Calculated properties

## Bi2MoO6 in P42/mnm
r2SCAN results
electron mass (in the ab plane): 0.50 m_e
electron mass (along c): 1.6 m_e

## C7H4BrN3O2 in P2_1/c, monoclinic
r²SCAN+rVV10 results
electron mass (at 20° from [10−1]): 1.3 m_e
electron mass (along b): 8.8 m_e
electron mass (at 36° from the normal to the bc plane): 12 m_e